- clean β-Si3N4(0001) surface, Si atom (bonded to H and 3 N, and to N of the surface) of intact adsorbed SiH(NMe2)3, coverage 0.67 per nm²: r²SCAN on r²SCAN+rVV10 geometries (remark: the surface is metastable, as it has a lower form; at best metastable, as a reacted form is lower) Bader effective charge of silicon in the ground state 2.90 e, Bader charge on Si in the core-hole state, including the charge of the hole 2.40 e, gain in QTAIM electron population of the adsorbate due to the core hole (exaggerates the charge transfer) 0.30
- OH/H-terminated Si(100)-(2×1) (one of each per dimer, all OH on the same side of the dimer row), surface Si atom (bonded to 2 Si, and to N and Co of the adsorbate; 1.5 Å below the adsorbate-free surface's top heavy atom) beside reacted Co(CO)3(NO) (turned into C3HCoNO4 (with H from the slab, on Si)), coverage 0.85 per nm²: r²SCAN on r²SCAN+rVV10 geometries (remark: the surface is metastable, as it has a lower form; other products may be lower) Bader effective charge of silicon in the ground state 0.70 e, Bader charge on Si in the core-hole state, including the charge of the hole -0.15 e
- 4H-SiC, Au_i, 4H polytype, charge -1, on the Si site with 4 C at 1.88 to 1.89 Å: DFT-r2SCAN net Bader charge of one silicon atom located 1.1 Å from the centre of the defect 1.69 e, mean Bader charge per atom for 2 C atoms lying 1.9 Å from the defect center -2.69 e, net Bader charge of one carbon atom located 2.7 Å from the centre of the defect -2.40 e, net Bader charge of one carbon atom located 2.8 Å from the centre of the defect -2.39 e, mean Bader charge per atom for 4 Si atoms lying 2.8 Å from the defect center 2.72 e, Bader charge of one C atom 2.9 Å from the defect center (lower value of the 2 types at that distance) -2.82 e